First-principles data

r2SCAN+rVV10 gives C14H12CdN8S2 (space group P-1) a hole mass (at 4° from a) of 19 m_e.

r2SCAN gives calcium oxalate (space group Pmna) a hole mass (along b) of 7.2 m_e, a hole mass (along c) of 23 m_e and a hole mass (along a) of 36 m_e.

r2SCAN+rVV10 gives vanadium oxytrifluoride (space group P21/c) a hole mass (at 12° from the normal to the ab plane) of 8.0 m_e, a hole mass (at 12° from a) of 15 m_e and a hole mass (along b) of 20 m_e.

r2SCAN gives Li2TlNpO6 (space group R3) a hole mass (in the ab plane) of 2.1 m_e and a hole mass (along c) of 1.5 m_e.

r2SCAN predicts that Fr4PtS (space group P4/mmm) has a hole mass (in the ab plane) of 5.2 m_e and a hole mass (along c) of 13 m_e.

r2SCAN+rVV10 gives potassium hexachlorotellurate (space group P21/c) a hole mass (at 6° from the normal to the ab plane) of 1.6 m_e, a hole mass (along b) of 5.0 m_e and a hole mass (at 6° from a) of 5.7 m_e.

r2SCAN gives La2Cu2O2TeS (space group P4mm) a hole mass (in the ab plane) of 0.50 m_e and a hole mass (along c) of 3.4 m_e.

r2SCAN+rVV10 gives TlLuS2 (space group P63/mmc) a hole mass (in the ab plane) of 0.67 m_e and a hole mass (along c) of 0.19 m_e.

r2SCAN+U gives vanadium dioxide (space group P-1) a hole mass (at 3° from [1−10]) of 4.6 m_e, a hole mass (at 7° from [110]) of 16 m_e and a hole mass (at 3° from the normal to the ab plane) of 35 m_e.

r2SCAN predicts that Ca3Ac2PuN6 (space group C2/m) has a hole mass (at 3° from a) of 2.2 m_e, a hole mass (along b) of 6.2 m_e and a hole mass (at 3° from the normal to the ab plane) of 14 m_e.

r2SCAN predicts that potassium calcium copper hydride (KCaCuH4) (space group P21/m) has a hole mass (along b) of 2.2 m_e, a hole mass (at 5° from c) of 5.0 m_e and a hole mass (at 5° from the normal to the bc plane) of 6.3 m_e.

r2SCAN gives Ba2AlNbO6 (space group R-3m) a hole mass (in the ab plane) of 2.5 m_e and a hole mass (along c) of 7.3 m_e.

r2SCAN gives the Zr-Pd-Al-Bi compound Zr2Pd2AlBi (space group I-42d) a hole mass (in the ab plane) of 1.3 m_e and a hole mass (along c) of 1.7 m_e.

r2SCAN predicts that SrCa3N2I2 (space group P3m1) has a hole mass (in the ab plane) of 10 m_e and a hole mass (along c) of 17 m_e.

r2SCAN gives BaSrLa4O8 (space group Pmc21) a hole mass (along a) of 3.3 m_e, a hole mass (along c) of 6.9 m_e and a hole mass (along b) of 31 m_e.

r2SCAN+rVV10 predicts that C16H20N8O8Zn (space group P-1) has a hole mass (at 14° from [1−10]) of 1.9 m_e, a hole mass (at 21° from [11−1]) of 3.9 m_e and a hole mass (at 19° from [111]) of 16 m_e.

r2SCAN gives K3ErSb2O6 (space group P-3m1) a hole mass (in the ab plane) of 1.2 m_e and a hole mass (along c) of 1.5 m_e.

r2SCAN gives K2Sr3Si3O10 (space group C2/c) a hole mass (at 6° from [101]) of 3.3 m_e, a hole mass (along b) of 4.6 m_e and a hole mass (at 2° from [10−1]) of 7.2 m_e.

r2SCAN predicts that potassium terbium yttrium oxide (K3Tb2YO6) (space group C2/m) has a hole mass (along a) of 1.7 m_e, a hole mass (along b) of 1.8 m_e and a hole mass (normal to the ab plane) of 7.3 m_e.

r2SCAN gives barium tungstate (space group I41/amd) a hole mass (in the ab plane) of 3.7 m_e and a hole mass (along c) of 4.7 m_e.

r2SCAN gives Ca3SiO (space group Pnma) a hole mass (along b) of 0.16 m_e, a hole mass (along c) of 0.17 m_e and a hole mass (along a) of 0.17 m_e.

r2SCAN+U gives strontium iron oxide (Sr2Fe2O5) (space group Fmmm) a hole mass (along b) of 0.48 m_e and a hole mass (along a) of 0.50 m_e.

r2SCAN+rVV10 predicts that Na2LiPSe4 (space group I-4) has a hole mass (in the ab plane) of 1.5 m_e and a hole mass (along c) of 0.74 m_e.

r2SCAN+rVV10 gives WMoSe3S (space group P-6m2) a hole mass (in the ab plane) of 0.79 m_e and a hole mass (along c) of 1.3 m_e.